Calculated properties

According to optB86b-vdW on r²SCAN geometries, Co diffusion by exchange with a vacancy in Ti$_2$CN (space group I4$_1$/amd) (ordered alloy, substitutional on the Ti site, paired with a Ti vacancy) (remark: the same calculation in r2SCAN missed its lab check; diffusion in real samples may be far faster) has a diffusion activation energy at the equilibrium vacancy concentration, bulk Ti reference of 9.24 eV.

At the RPBE level, a Si dangling bond (backed by two Ge and one Si) near the interface of HfO2/SiO2 on Si0.75Ge0.25(001) strained to Si (0.6 Å into the Si0.75Ge0.25 from interface 4, the lower (001) face of Si0.75Ge0.25 against SiO2, total charge 0, reaction: Si-H + NH3 → Si-NH2 + H2) (remark: one path at one site in one model; the bonds that change differ from those named; an end point may not be fully relaxed; the path dips below its end; not checked against measurements) shows an E$_{FS}$ relative to isolated neutral passivated site + NH$_3$(g) of 1.48 eV.

At the HSE06 ΔSCF on r²SCAN geometries level, the nearest metal to an H on metal at an O vacancy holding one H (charge -1; with two electrons trapped on metals) in amorphous InGaZnO4 of low density (4.75 g/cm³) (remark: not checked against measurements; a learned potential made the glass; most sites may ionize in a larger cell; some sites include a lasting rearrangement of the glass; most sites are probably less stable than at charge +1) shows a 1σ spread of the Ga 2p core-level binding-energy shift over 16 sites where that atom is Ga of 0.29 eV.

At the ωB97M-V//ωB97X-D3(BJ) level, the gas-phase dissociation HfCl2(NMe2)2 → HfCl(NMe2)2 + Cl (remark: not checked against measurements) shows a bond dissociation energy at 0 K of 5.53 eV.

According to HISS, a substitutional Ni impurity (Ni$_\text{C}$) in C (carbon) (space group Fd-3m) (total spin moment of 2 μB in the 0 charge state and 3 μB in the -1 charge state) (remark: the spin is unsure; such values missed their lab check) has a lattice relaxation energy in charge state 0, starting from the relaxed structure of charge state -1 of 0.21 eV, a dimensionless Huang–Rhys coupling constant S for the defect relaxing in charge state 0 from its charge -1 geometry of 4.2, an effective phonon energy ħΩ in charge state 0, along the 0/-1 configuration coordinate of 49 meV, a lattice relaxation energy in charge state -1, starting from the relaxed structure of charge state 0 of 0.22 eV, a dimensionless Huang–Rhys coupling constant S for the defect relaxing in charge state -1 from its charge 0 geometry of 4.4 and an effective phonon energy ħΩ in charge state -1, along the 0/-1 configuration coordinate of 51 meV.

According to a collision-limit estimate on CCSD(T)//PBE0-D3(BJ), the gas-phase reaction Mo(NtBu)2(NH2)2 → Mo(NtBu)2(NH2) + NH2 (remark: not checked against measurements) has a log10 of the upper limit to the high-pressure-limit rate constant (s⁻¹) at 200 °C of -19.6, a log10 of the upper limit to the high-pressure-limit rate constant (s⁻¹) at 300 °C of -13.0 and a log10 of the upper limit to the high-pressure-limit rate constant (s⁻¹) at 400 °C of -8.3.

At the LAK level, the zirconium oxide Zr$_3$O (space group R32) (at the r2SCAN equilibrium geometry) shows a (ρ₀λ)_a, constant mean free path of 62.3 ×10⁻¹⁶ Ω m², a ρλ along the c axis at constant λ of 29.2 ×10⁻¹⁶ Ω m² and a product of bulk resistivity and electron mean free path ρ$_{0λ}$ (constant λ, conductivity averaged over directions) of 45.2 ×10⁻¹⁶ Ω m².

At the r²SCAN + T-matrix and Boltzmann transport level, Nb replacing C (Nb$_\text{C}$) in 4H-carborundum (off-center Nb_C at the k site of the 4H polytype, +2 charge state with 1 unpaired electron, without free-carrier scattering, isotropic average) (remark: this method missed its lab check on dopants that give free carriers; the defect's scattering is probably a little low; leaves out scattering by the defect's spin or reorientation) shows a k$_L$ (300 K, defect conc. 1e17 cm⁻³) of 425 W m-1 K-1, a lattice thermal conductivity at 300 K for a defect concentration of 1 × 10¹⁸ cm⁻³ of 395 W m-1 K-1, a lattice heat conductivity for 1 × 10¹⁹ defects per cubic centimeter at 300 K of 285 W m-1 K-1 and a lattice thermal conductivity (LTC) with 1 × 10^20 defects/cm^3 at T = 300 K of 135 W m-1 K-1.

According to RPBE//rev-vdW-DF2, decomposition of adsorbed RhCl(PF$_3$) to adsorbed RhCl and adsorbed PF$_3$ on Rh(111) with 6.0 preadsorbed Cl atoms per nm² (simulation cell of 1.01 nm² in the surface plane) (remark: this method puts whole depositions too far uphill; the layer rearranges into a higher form than its reference, and a lower one may exist; an adsorbed state may be short-lived) has an energy change of the surface reaction, each species adsorbed on its own of -0.59 eV.

At the ωB97M-V with measured sublimation enthalpies and rev-vdW-DF2's formation energy of the solid level, the reaction W((CH3)3CN)2(N(CH3)2)2(g) + Si2H6(g) → WSi2(s) + 2 CH3C(CH2)CH3(g) + 2 CH3NCH2(g) + 2 H2(g) + 2 NH3(g) (remark: this method missed its lab check) shows a Δ$_r$H(298 K) of 0.20 eV.

According to PBE0-D3(BJ), gaseous LaCl2(OMe) has an interatomic distance between the central lanthanum atom and the chlorine atom of the ligand of 2.614 angstrom, an interatomic distance between the central lanthanum atom and the oxygen atom of the ligand of 2.075 angstrom, an intrinsic atomic orbital charge on the central La of 1.23 e and a q(La) of the central atom from Bader analysis of 2.13 e.

According to ωB97M-V//ωB97X-D3(BJ), gaseous CrO2(OH)⁻ (anion of: hydroxodioxochromium) has a multiplicity of the electronic ground state of 3.